Simulation summary

We ran r2SCAN on HSE06 geometries on Ge incorporated on the Al sublattice next to S incorporated on the N sublattice in wurtzite AlN (charge -1, spin 1/2, about Cs symmetry, nucleus: S with 3 Al at 2.18 to 2.20 Å and 1 Ge at 2.52 Å, part of the defect, 2.52 Å from the atom with the most spin) (remark: the sign means little, as η is near 1) and found that its C_Q(³³S) is 0.91 MHz.

We ran PBEsol on HSE06 geometries on S on a lattice site next to Zn on a lattice site in Si-I (charge +1, spin 1/2, about Cs symmetry, nucleus: S with 3 Si at 2.34 to 2.35 Å and 1 Zn at 2.59 Å, part of the defect, 4.03 Å from the atom with the most spin) (remark: probably depends on the cell's size) and found that its C_Q(³³S) is 16.1 MHz and its integrated spin magnetization in the atom's Voronoi volume is 0.006 electrons.